First-principles data

1. SiO2 on the polar planes of Al0.25Ga0.75N, added F atom (bonded to 2 Ga at 1.99 to 2.16 Å with an angle of 90°; 0.5 Å into the amorphous SiO2 from the interface at the metal face (0001) of Al0.25Ga0.75N) at a Ga dangling bond (backed by three N) with added F (charge 0; 0.2 Å into the Al0.25Ga0.75N from the interface at the metal face (0001) of Al0.25Ga0.75N) in a stack: r2SCAN ΔSCF on HSE06 geometries (remark: atoms' shifts narrowly missed their lab check; one small model of the interface) fluorine 1s core-electron binding energy (ref. Al0.25Ga0.75N VBM, single-line experimental calibration) 682.78 eV
2. gas-phase dissociative electron attachment e⁻ + TeH(OtBu) → TeH + OtBu⁻: CCSD(T)//ωB97X-D3(BJ) (remark: not checked against measurements) Eth (thermochemical, 0 K) 0.28 eV
3. ordered Mg0.125Zn0.875Se [F-43m, no. 216], Rh substituting for Zn, chemically ordered alloy, 4b site, 4 Se neighbors, mean bond length 2.47 Å: DFT-HSE06 maximum stable charge state 1 e, lower end of the stable charge-state range -1 e
4. Mn in place of Al at the Σ11 (113)[1-10] symmetric tilt boundary of an L1_2 Al3Sc bicrystal, areal solute density 1/1.11 nm⁻²: DFT-r2SCAN (remark: not checked against measurements) Rice-Wang ΔW_sep per solute, most favorable free-surface site on either side of the fracture (< 0 embrittling) 0.10 eV, segregation-induced change in ideal work of fracture per unit area, solute at its most stable site on either fracture surface 0.01 J/m², E_seg^FS (substitutional in bulk Al3Sc → lowest-energy site on either fracture surface, negative = bound) 0.01 eV